DFT results

crystal  space group  system  functional  remark  result
Si  -  C–H defect pair (C<sub>Si</sub>–H<sub>i</sub>), minimum-energy configuration at every charge state  HSE06  -  Fermi level above E<sub>V</sub> at which the stable charge state changes between 0 and -1, for a hydrostatic volume change of -1.5% 1.072 eV; Fermi level above E<sub>V</sub> at which the stable charge state changes between 0 and -1, for a hydrostatic volume change of +1.5% 1.107 eV; defect level E(0/-1) − E<sub>v</sub> in the most stable orientation, uniaxially stressed along [110] to -1% strain 0.992 eV; defect level E(0/-1) − E<sub>v</sub> in the most stable orientation, uniaxially stressed along [110] to +1% strain 1.038 eV
Ge–Si hydrolysis (cluster: GeH(SiH<sub>3</sub>)(OH)-SiH<sub>3</sub>, model for: SiGe, reagent and solvent: water)  -  direct pathway with no adduct intermediate, in pure water, 3 extra water molecules treated explicitly  LC-ωPBE-D3(BJ)/SMD//B3LYP-D4  this method missed its lab check; ωB97M-V's barriers for Ge and SiGe are far above those from measured etch rates  ΔG‡ at 25 °C (maximum rise in G from the reactants or any prior minimum) 176.7 kJ/mol; log10 k (Eyring, per bond, k in s⁻¹, 25 °C, pure water) -18.2
O<sub>2</sub> adsorbed on O-precovered Rh(111) with 6.0 O atoms per nm²  -  in-plane cell area 1.01 nm²  rev-vdW-DF2  -  closest O(ads)–Rh(surf) contact 1.98 angstrom; O-O bond length of the adsorbed species 1.39 angstrom
baddeleyite-type HfO<sub>2</sub>  -  substitutional Mo impurity at the Hf site (MoHf), overall spin moment 2 μB when the defect charge is -2, 1 μB when it is -3  DD-r2SCAN  one charge is never the lowest (negative U); such values missed their lab check  vertical defect-to-conduction-band transition energy, initial charge -3 1.76 eV
Nb<sub>2</sub>N  P-31m, no. 162  vacancy-mediated Si diffusion, Nb sublattice, paired with V_Nb, rich limits at the elemental references or the onset of spontaneous vacancy formation, other compounds not considered  PBEsol on r2SCAN geometries  the same calculation in r2SCAN missed its lab check; diffusion in real samples may be far faster  Q with thermal equilibrium vacancies (Nb-rich limit) 5.54 eV; Q with thermal equilibrium vacancies (N-rich limit) 3.93 eV
amorphous Al<sub>2</sub>O<sub>3</sub> with 7.2×10¹⁴ OH/cm²  -  reaction O-H* + MoO2Br2 → O-MoOBr2(OH)*, A = 1.11 nm² per cell  rev-vdW-DF2//r2SCAN+rVV10  r2SCAN+rVV10 missed its lab check on barriers; includes a surface proton's move; one patch of a glass that a learned potential made; the slab has a lower form  barrier height measured from the adsorbed state 0.88 eV
adsorbate-free β-Ga<sub>2</sub>O<sub>3</sub>(010)  -  reaction Ga* + 3 HCl(g) + 2 PMe3(g) → Ga vacancy holding 3 H + GaCl3(PMe3)2(g) at a top Ga atom (originally bonded to 3 O), surface area of 1.37 nm² per cell  RPBE//r2SCAN+rVV10  not checked against measurements; the surface is metastable, as it has a lower form  overall reaction energy per removed atom -5.26 eV
surface reaction BHCl_ads → BCl_ads + H_ads on single-crystal Mo(321)  -  -  harmonic transition-state theory on optB88-vdW//rev-vdW-DF2  the same calculation in rev-vdW-DF2 missed its lab check on barriers  log10 k<sub>f</sub>(200 °C) in s⁻¹ 10.1; log10 k<sub>f</sub>(300 °C) in s⁻¹ 10.6; log10 k<sub>f</sub>(400 °C) in s⁻¹ 11.0; 300 °C reverse rate constant per site at unit coverages, log10(k/s⁻¹) 5.2
C14 Laves phase CsNa<sub>2</sub>  -  r2SCAN lattice parameters and atomic positions  PBEsol + Boltzmann transport with a constant relaxation time  the same calculation in r2SCAN missed its lab check on Hall coefficients for a constant mean free path  ordinary low-field Hall coefficient R<sub>H</sub> for B ∥ a at 295 K (negative for electrons) -10.1 ×10⁻¹⁰ m³/C; low-field ordinary R<sub>H</sub> (295 K, H ∥ c) 1.82 ×10⁻¹⁰ m³/C; ordinary Hall effect (OHE) coefficient averaged over orientations at 295 K (weak field, negative for electrons) -6.10 ×10⁻¹⁰ m³/C
gas-phase oxidative addition CoCp(CO) + SiH2Cl2 → Co(SiH2Cl)CpCl(CO)  -  -  collision-limit rate theory on ωB97M-V//ωB97X-D3(BJ)  this method missed its lab check on rates; no saddle was found, and the real rate may be far lower; needs a change of spin, so may be far slower; may be far slower at low pressure  decadic logarithm of an upper limit on the high-pressure rate constant k<sub>∞</sub> (cm³ molecule⁻¹ s⁻¹) on the singlet potential energy surface at 100 °C -11.7; decadic logarithm of an upper limit on the high-pressure rate constant k<sub>∞</sub> (cm³ molecule⁻¹ s⁻¹) on the singlet potential energy surface at 200 °C -12.5; decadic logarithm of an upper limit on the high-pressure rate constant k<sub>∞</sub> (cm³ molecule⁻¹ s⁻¹) on the singlet potential energy surface at 300 °C -13.1; decadic logarithm of an upper limit on the high-pressure rate constant k<sub>∞</sub> (cm³ molecule⁻¹ s⁻¹) on the singlet potential energy surface at 400 °C -13.4
one indium atom on an unsupported, defect-free monolayer of 1T-SnS<sub>2</sub>  -  -  HSE06+rVV10 on r2SCAN+rVV10 geometries  not checked against measurements; may not be converged  energy barrier for passing through the monolayer from the landing site 3.65 eV; energy barrier for passing through the monolayer from its lowest-energy site 3.85 eV
V_O+H complex in a-InGaO with In:Ga = 1:5  -  -1 charge state, H–Ga bond length 1.58 Å, shortest H···O distance 2.45 Å  r2SCAN  a learned potential made the glass; this method's wavenumbers just missed their lab check  highest-frequency H vibrational mode (harmonic) 1811 cm-1; q<sub>Bader</sub>(H) -0.42 e
gaseous SnMe3(acac)  -  name: (acetylacetonato)trimethyltin  binary-encounter-Bethe (BEB) theory on Hartree-Fock orbitals with an ωB97M-V threshold  not checked against measurements  peak total electron-impact ionisation cross-section 26.3 Å²; electron ionization (EI) cross-section peak energy 76 eV
amorphous indium gallium zinc oxide with an atomic ratio of In:Ga:Zn = 2:1:2  -  O atom (bonded to 1 In, 1 Ga and 2 Zn; 3.71 Å from the defect) at an O vacancy holding two H (charge +2; as one H on metal and a hydroxyl; the missing O was bonded to 2 In and 2 Zn; nearest metals In at 2.2 Å, In at 2.6 Å, Zn at 2.7 Å, Zn at 3.0 Å and In at 3.8 Å)  HSE06 on r2SCAN geometries  such values missed their lab check; a learned potential made the glass; the structure isn't a minimum in HSE06  ¹⁷O NMR quadrupolar coupling parameter C_Q -3.81 MHz
Ni<sub>2</sub>Si  Pnma, no. 62  self-supporting film (orientation (010), thickness 0.18 nm), number of atomic layers N = 1  PBEsol on rescaled r2SCAN geometries  this method missed its lab check on elements' work functions  work function 5.24 eV
AlF<sub>2</sub>⁺ + NH<sub>2</sub> + 2e⁻ channel in electron ionization of gas-phase AlF<sub>2</sub>(NH<sub>2</sub>)  -  -  B2GP-PLYP-D3(BJ)//ωB97X-D3(BJ)  not checked against measurements  thermochemical threshold at 0 K 13.23 eV
indium gallium oxide (amorphous, 3 In per 1 Ga)  -  O atom (bonded to 1 In and 2 Ga; 2.29 Å from the defect) at interstitial H (charge -1; as H on metal; nearest metals In at 1.8 Å, In at 1.9 Å, Ga at 2.8 Å, Ga at 3.0 Å and Ga at 3.7 Å)  r2SCAN  not checked against measurements; a learned potential made the glass; usually not the lowest form at this charge; without the cell's charged background, about 0.2 eV higher per unit of positive charge; with the core hole its sign may differ  initial-state ΔBE(O 1s) vs. the O mean in the defect-free film -0.75 eV; O 1s binding energy shift in the initial-state approximation, relative to the same atom without the defect -0.10 eV
the reaction SiF3* → SiF2* + F* on Si-terminated IrSi(011) (axes b < a < c)  -  -  RPBE//rev-vdW-DF2  not checked against measurements  ΔE<sub>r</sub> (each adsorbed species calculated separately) -0.51 eV
RhCl(PF3)2 + SiH2Cl2 → Rh(SiHCl2)(PF3)2 + HCl (silylation, gas phase)  -  -  ωB97X-D3(BJ)  -  entropy of reaction at 298 K and 1 bar -29.1 J/(mol K); reaction zero-point energy change ΔE<sub>ZPE</sub> -6.4 kJ/mol
surface-bound Al(N(CH<sub>3</sub>)<sub>2</sub>)(CH<sub>3</sub>)<sub>2</sub> on Al<sub>3</sub>Sc (111), Al/Sc-terminated  -  -  optB88-vdW//rev-vdW-DF2  the same calculation in rev-vdW-DF2 missed its lab check  E<sub>ad</sub> (negative = bound) -1.71 eV; E<sub>f</sub> (vs. Al(s), CH<sub>4</sub>(g), NH<sub>3</sub>(g), H<sub>2</sub>(g)) 0.90 eV
unimolecular gas-phase decomposition of SnCl<sub>3</sub>(NC<sub>4</sub>H<sub>8</sub>) to SnCl<sub>3</sub> + NC<sub>4</sub>H<sub>8</sub>  -  ligand: pyrrolidino  ωB97M-V//ωB97X-D3(BJ)  not checked against measurements  ΔE<sub>diss</sub>(0 K) 2.46 eV
clean Si0.25Ge0.75(001)-2×1  -  band of the symmetric Si-H stretch of SiH3 bonded to Si (one mode per cell) at the reacting site after the step SiH4(g) → SiH3* + H* (at the two atoms of one dimer (bare Si and bare Si)), 2.5 nm² cell  PBEsol  not checked against measurements; the product may have lower forms  surface-normal component of the infrared intensity per cell 15 km/mol
amorphous indium gallium zinc oxide with an atomic ratio of In:Ga:Zn = 1:1:2  -  O atom (neighbours Zn at 1.86 Å (which has 3 O), Ga at 1.87 Å (4 O), In at 2.27 Å (6 O); 3.2 Å from the defect) at an O vacancy (charge +1; the missing O was bonded to 1 In, 1 Ga and 2 Zn; nearest metals In at 1.8 Å, Zn at 2.4 Å, Zn at 2.4 Å, Ga at 2.7 Å and Zn at 3.4 Å)  HSE06 on r2SCAN geometries  a learned potential made the glass; this form is never the stable one in HSE06  site-projected s spin magnetisation (PAW sphere) 0.002 electrons; p-orbital spin population in the atom's PAW sphere 0.053 electrons
3C-SiC (F-43m) with N on 3.7% of the Si sites (1.8×10²¹ cm⁻³)  -  periodic array of neutral dopants, at the undoped r2SCAN lattice, site symmetry 3m, no spin-orbit coupling  TASK on r2SCAN geometries  not checked against measurements; the valence band edge is ill-defined  computed ⟨E⟩ − E<sub>v</sub> of the minority-spin impurity band in the bandgap 0.32 eV; computed minority-spin in-gap impurity band minimum (energy above the VBM) -0.28 eV; computed upper edge of the minority-spin impurity band in the gap, measured from the valence band maximum 0.74 eV; degree of filling of the minority-spin dopant band in the forbidden gap 100 %; N-projected weight of the in-gap impurity band (minority spin) 18 %; projection of the spin-down (minority) in-gap impurity band onto the atoms adjacent to N 27 %
Al<sub>2</sub>O<sub>3</sub> on Si<sub>3</sub>N<sub>4</sub> (both amorphous)  -  model's 3 O atoms bonded to two Si in the amorphous Al2O3 in a stack  PBEsol on HSE06 geometries  atoms' shifts narrowly missed their lab check; one small model of the interface  average initial-state O 1s core-level shift relative to the mean binding energy inside the amorphous Al<sub>2</sub>O<sub>3</sub> 0.30 eV; min ΔE<sub>B</sub>(O 1s, initial state) relative to the amorphous Al<sub>2</sub>O<sub>3</sub> interior mean 0.13 eV; upper end of the range of initial-state O 1s binding-energy shifts from the average line inside the a-Al<sub>2</sub>O<sub>3</sub> 0.58 eV
Cd interstitial in hydrogenated amorphous silicon nitride (a-SiN:H, 20 at.% H)  -  E<sub>F</sub> = E<sub>CBM</sub> − E<sub>g</sub>/2  DD-PBE0 on r2SCAN geometries  not checked against measurements; the glass is a bond-switching model; no lower charge was tried  ground-state charge state 0.00 e
gas-phase reaction Nb(NtBu)(NEt2)3 → Nb(NtBu)(NHEt)(NEt2)2 + C2H4  -  -  PBE0-D3(BJ)  not checked against measurements  single-step barrier height in enthalpy at 298 K 263.0 kJ/mol; molar entropy of activation for one step at 298 K and 1 bar -6 J/(mol K)
alpha-cristobalite SiO<sub>2</sub> (101) surface carrying 4.9 × 10¹⁴ single silanols/cm²  -  band of the C-H stretch of CH bonded to two C and Hf (5 modes per cell) at the reacting site after the step O-H* + HfCp(NMe2)3 → O-Hf(C5H5)(NMe2)2* + HNMe2, in-plane cell area of 1.6 nm²  rev-vdW-DF2  such values missed their lab check in r2SCAN+rVV10; the product may have lower forms  intensity-weighted mean harmonic frequency 3145 cm-1
Mg-Zr co-doped h-BN-like GaN (4.17% Mg, 4.17% Zr of cation sites), constrained to be planar  -  relaxed lattice parameters and positions (zero stress), one Ga<sub>44</sub>Mg<sub>2</sub>Zr<sub>2</sub>N<sub>48</sub> SQS, no configurational averaging  r2SCAN  not checked against measurements  cell parameter a 3.332 angstrom; c-axis length 4.725 angstrom
Sn substitution for Si at the (110) TB in MnP-type NiSi  -  substitutional at the most compressed Si site, one solute per 0.68 nm²  r2SCAN  not checked against measurements  solute segregation energy, referenced to a substitutional site in bulk NiSi (negative values favour segregation) -0.01 eV
aqueous oxidation of the Si-Si bond of Si(GeH3)2(OH)-SiH3 (a cluster model of SiGe) by peracetic acid  -  3 additional explicit water molecules, 1 M etchant, stepwise oxidation, alternative to the lowest pathway found  LC-ωPBE-D3(BJ)/SMD//B3LYP-D4  this method missed its lab check  ΔG‡ at 25 °C (maximum rise in G from the reactants or any prior minimum) 106.8 kJ/mol
SiI<sub>4</sub> adsorbate on Mo<sub>3</sub>Si(110), Si-terminated  -  -  detailed balance with unit sticking on RPBE//rev-vdW-DF2  the same calculation in rev-vdW-DF2 missed its lab check on binding energies; some starts fell apart, so it may be short-lived  log10(k<sub>d</sub>/s⁻¹) for desorption at 200 °C 8.1; log10(k<sub>d</sub>/s⁻¹) for desorption at 300 °C 9.6; log10(k<sub>d</sub>/s⁻¹) for desorption at 400 °C 10.7